Simulation summary

Calculations on Ni3In (1 0 0) (space group I4/mmm) (3.8 Å thick film) with PBEsol+SOC yield an electronic density of states near the Fermi level (within about 0.2 eV) of 1.472 states/eV per atom, a max. atomic spin moment m_s of 0.488 Bohr magnetons and a maximum absolute m_orb over all atomic sites of 0.056 Bohr magnetons.